crystal & symmetry & theory & result \\
\hline
Al3 Cu4 La2 Mg1 & P-4m2 & DFT (r2SCAN) & interband contribution to ε2 at 3 eV 7.5; interband contribution to ε2 at 5 eV 8.1 \\
Heusler Ru2TiGa & - & DFT (r2SCAN) & interband contribution to ε2 at 0.5 eV 47; interband contribution to ε2 at 0.75 eV 5.6; interband contribution to ε2 at 1 eV 19; interband contribution to ε2 at 1.25 eV 9.7; interband contribution to ε2 at 1.5 eV 8.9; interband contribution to ε2 at 2 eV 21 \\
In6 Mg1 Zr5 & C2/m & DFT (r2SCAN) & interband contribution to ε2 at 3 eV 16; interband contribution to ε2 at 5 eV 11 \\
Sc2HfRh3Si3 & Amm2 & DFT (r2SCAN) & interband contribution to ε2 at 0.5 eV 23; interband contribution to ε2 at 0.75 eV 21; interband contribution to ε2 at 1 eV 24; interband contribution to ε2 at 1.25 eV 23; interband contribution to ε2 at 1.5 eV 23; interband contribution to ε2 at 2 eV 15 \\